Simulation summary

HgBaNa2Sb2 [Pmc2_1] by r²SCAN+rVV10 => enthalpy of formation -0.72 eV atom⁻¹
In5Lu6SbO18 [Cm] by r²SCANh => enthalpy of formation -2.76 eV atom⁻¹